Calculated properties

Within r²SCAN, cubic Sc2PtSn in Fm-3m is found to have a density of 8.35 g/cm³, an energy above the convex hull of competing phases of 170 meV per atom, a cohesive energy (E_coh) of 5.12 eV atom⁻¹ and a DOS(EF) of 0.57 per eV per atom.
tetragonal CeZrPd4Si4 in P4/mmm was studied in r²SCAN, where its density equals 7.62 g/cm³, its energy above the convex hull of competing phases equals 29 meV per atom, its cohesive energy (E_coh) equals 5.33 eV atom⁻¹ and its DOS(EF) equals 0.59 per eV per atom.
Cd4Ga2O7 in P63/mmc was studied in r²SCAN, where its density equals 6.57 g/cm³, its energy above the convex hull of competing phases equals 177 meV per atom and its cohesive energy (E_coh) equals 3.70 eV atom⁻¹.
Within r²SCAN, orthorhombic LaRhGa2 in Cmcm is found to have a density of 7.88 g/cm³, an energy above the convex hull of competing phases of 56 meV per atom, a cohesive energy (E_coh) of 4.58 eV atom⁻¹ and a DOS(EF) of 0.51 per eV per atom.
monoclinic Pd5Te2 in C2/m was studied in r²SCAN, where its density equals 10.67 g/cm³, its energy above the convex hull of competing phases equals 32 meV per atom, its cohesive energy (E_coh) equals 3.85 eV atom⁻¹ and its DOS(EF) equals 0.53 per eV per atom.
Within r2SCAN+rVV10, hexagonal LaHBr2 in P63/mmc is found to have a density of 4.91 g/cm³, an energy above the convex hull of competing phases of -43 meV per atom and a cohesive energy (E_coh) of 4.22 eV atom⁻¹.
Rh2SnSb in Pmc21 was studied in r²SCAN, where its density equals 9.97 g/cm³, its energy above the convex hull of competing phases equals -22 meV per atom, its cohesive energy (E_coh) equals 4.70 eV atom⁻¹ and its DOS(EF) equals 0.17 per eV per atom.
π-phase Mg3FeAl9Si5 was studied in r²SCAN, where its density equals 2.89 g/cm³, its energy above the convex hull of competing phases equals 32 meV per atom, its cohesive energy (E_coh) equals 3.71 eV atom⁻¹ and its DOS(EF) equals 0.21 per eV per atom.
Within r2SCAN+rVV10, Zn2SiTe4 in I-4 is found to have a density of 5.46 g/cm³, an energy above the convex hull of competing phases of 14 meV per atom and a cohesive energy (E_coh) of 2.93 eV atom⁻¹.
monoclinic CsHgI3 in C2/m was studied in r2SCAN+rVV10, where its density equals 5.23 g/cm³, its energy above the convex hull of competing phases equals 8 meV per atom and its cohesive energy (E_coh) equals 2.09 eV atom⁻¹.
hexagonal Hf4GaC2 in P63/mmc was studied in r²SCAN, where its density equals 11.80 g/cm³, its energy above the convex hull of competing phases equals 74 meV per atom, its cohesive energy (E_coh) equals 7.06 eV atom⁻¹ and its DOS(EF) equals 0.30 per eV per atom.
Within r2SCAN+rVV10, tetragonal Bi2CdO2Se2 in P-4m2 is found to have a density of 8.30 g/cm³, an energy above the convex hull of competing phases of 16 meV per atom and a cohesive energy (E_coh) of 3.49 eV atom⁻¹.
Within r2SCAN+rVV10, orthorhombic Sr5Sn2P6 in Pbam is found to have a density of 4.11 g/cm³, an energy above the convex hull of competing phases of -5 meV per atom and a cohesive energy (E_coh) of 3.97 eV atom⁻¹.
orthorhombic KAg2NbSe4 in Ama2 was studied in r2SCAN+rVV10, where its density equals 4.75 g/cm³, its energy above the convex hull of competing phases equals 21 meV per atom and its cohesive energy (E_coh) equals 3.84 eV atom⁻¹.
Within r2SCAN+rVV10, orthorhombic Na2PtTe2 in Cmc21 is found to have a density of 6.16 g/cm³, an energy above the convex hull of competing phases of 24 meV per atom and a cohesive energy (E_coh) of 3.46 eV atom⁻¹.
Within r2SCAN+rVV10, GeAs2 in Pbam is found to have a density of 5.13 g/cm³, an energy above the convex hull of competing phases of -22 meV per atom and a cohesive energy (E_coh) of 3.45 eV atom⁻¹.
CsHoCdTe3 in Cmcm was studied in r2SCAN+rVV10, where its density equals 6.00 g/cm³ and its energy above the convex hull of competing phases equals -20 meV per atom. Experimentally, it has a density of 5.977 g/cm³ (orthorhombic, calculated from X-ray cell).
monoclinic CsCrO3F in Cc was studied in r²SCAN, where its density equals 3.57 g/cm³, its energy above the convex hull of competing phases equals -11 meV per atom and its cohesive energy (E_coh) equals 4.47 eV atom⁻¹.
tetragonal Sc2CoAl8 in P4/mmm was studied in r²SCAN, where its density equals 3.37 g/cm³, its energy above the convex hull of competing phases equals 0 meV per atom, its cohesive energy (E_coh) equals 4.25 eV atom⁻¹ and its DOS(EF) equals 0.32 per eV per atom.
Within r²SCAN, orthorhombic Y3O4Cl in Cmcm is found to have a density of 4.48 g/cm³, an energy above the convex hull of competing phases of 13 meV per atom and a cohesive energy (E_coh) of 6.83 eV atom⁻¹.
Within r2SCAN+rVV10, cubic YPt4Ag in F-43m is found to have a density of 15.43 g/cm³, an energy above the convex hull of competing phases of -39 meV per atom, a cohesive energy (E_coh) of 6.10 eV atom⁻¹ and a DOS(EF) of 0.77 per eV per atom.
MgSnP2 in I-42d was studied in r2SCAN+rVV10, where its density equals 3.43 g/cm³, its energy above the convex hull of competing phases equals -4 meV per atom and its cohesive energy (E_coh) equals 3.50 eV atom⁻¹.
Within r2SCAN+U+rVV10, monoclinic La2MgNiO6 in C2/m is found to have a density of 6.72 g/cm³ and an energy above the convex hull of competing phases of -18 meV per atom.
monoclinic Mg2NiNb2O8 in C2/c was studied in r2SCAN+U, where its density equals 4.92 g/cm³ and its energy above the convex hull of competing phases equals 26 meV per atom.